Computed values

Formula & Space group & lab value & Theory & Result \\
\hline
Cr4Ga & R-3m & - & r²SCAN & density 6.99 g/cm³; energy above competing phases 6 meV/atom; cohesive energy 3.41 eV/atom \\
YZrNbB6 & P6mm & - & r²SCAN & density 6.00 g/cm³; energy above competing phases 15 meV/atom; cohesive energy 6.80 eV/atom; states at Fermi level 0.12 per eV per atom \\
Li6Al5NbO12 & R3m & - & r²SCAN & density 3.86 g/cm³; cohesive energy 5.73 eV/atom \\
K3SbSeS3 & R3c & - & r²SCAN+rVV10 & density 2.95 g/cm³; energy above competing phases 0 meV/atom; cohesive energy 3.25 eV/atom \\
half-Heusler HfIrSb & - & - & r²SCAN & density 13.09 g/cm³; energy above competing phases -280 meV/atom; cohesive energy 6.39 eV/atom \\
LaSnSe & P4/nmm & - & rev-vdW-DF2 & density 6.62 g/cm³; energy above competing phases 36 meV/atom; states at Fermi level 0.57 per eV per atom \\
MgCdTe2 & R3m & - & r²SCAN+rVV10 & density 4.79 g/cm³; energy above competing phases 2 meV/atom; cohesive energy 2.81 eV/atom \\
BaLu2PdO5 & Pnma & - & r²SCAN & density 8.99 g/cm³; cohesive energy 6.13 eV/atom \\
Bi2Hg4TaO2F8 & Pc & - & r²SCAN+rVV10 & density 9.19 g/cm³; energy above competing phases 95 meV/atom; cohesive energy 3.82 eV/atom; states at Fermi level 0.09 per eV per atom \\
HfTa2Nb5 & R-3m & - & r²SCAN & density 11.29 g/cm³; energy above competing phases 34 meV/atom; cohesive energy 6.77 eV/atom; states at Fermi level 1.33 per eV per atom \\
Mg4AuGaSi & P4/mmm & - & r²SCAN & density 4.82 g/cm³; energy above competing phases 82 meV/atom; cohesive energy 2.77 eV/atom; states at Fermi level 0.19 per eV per atom \\
Sc4TiO8 & Amm2 & - & r²SCAN & density 3.52 g/cm³; cohesive energy 7.03 eV/atom \\
molybdenite (molybdenum(IV) sulfide) & P6_3/mmc & density = 4.96 g/cm³, cohesive energy = 5.18 eV per atom & r²SCAN+rVV10 & density 4.90 g/cm³; energy above competing phases -258 meV/atom; cohesive energy 5.04 eV/atom \\
thiospinel CoRh2S4 & - & - & r²SCAN+rVV10 & density 5.58 g/cm³; energy above competing phases -4 meV/atom; cohesive energy 4.75 eV/atom \\
Fe5CoB2 & I-4m2 & - & r²SCAN & density 7.51 g/cm³; energy above competing phases 29 meV/atom; cohesive energy 5.26 eV/atom; states at Fermi level 0.30 per eV per atom \\
MgCd3Ge2Te3Se3 & R3m & - & r²SCAN+rVV10 & density 5.47 g/cm³; energy above competing phases 40 meV/atom; cohesive energy 3.02 eV/atom \\